Computed values

A surface O atom (bonded to H and Si, and to Al of the adsorbate; 0.5 Å below the adsorbate-free surface's top heavy atom) beside the adsorbed product of the step O-H* + O-AlBr2* → (O)2AlBr* + HBr (earlier: AlBr3 monomer binds at O-H and loses Br as HBr) on amorphous SiO2 with 4.1 OH per nm² (coverage 0.69 per nm²) was studied in r2SCAN+rVV10 (remark: one small patch, and a learned potential made the glass; the surface is metastable, as it has a lower form; the product may have lower forms), where its d_O-H equals 0.97 Å, its d_O-Si equals 1.72 Å and its substrate–adsorbate bond distance d(O–Al) equals 1.98 Å.